{"formula": "TiSiO4 (titanium orthosilicate)", "sg": "No. 22", "xc": "PBEsol", "lowest Γ-point phonon frequency excluding acoustic modes (imaginary reported as negative) [cm⁻¹]": 27.09}
{"formula": "ordered Sc0.5Al0.5N", "sg": "No. 166", "xc": "PBEsol", "lowest Γ-point phonon frequency excluding acoustic modes (imaginary reported as negative) [cm⁻¹]": 217.3, "⟨ε∞⟩": 8.112}
{"formula": "Ag2AuSn", "sg": "No. 156", "xc": "PET-OMat-S (machine-learned potential)", "lowest Γ-point phonon frequency excluding acoustic modes (imaginary reported as negative) [cm⁻¹]": 38.71}
{"formula": "LiMg2Pt", "sg": "No. 225", "case": "(001)-plane biaxial strain: -0.5%", "xc": "PBEsol", "lowest Γ-point phonon frequency excluding acoustic modes (imaginary reported as negative) [cm⁻¹]": 164.1}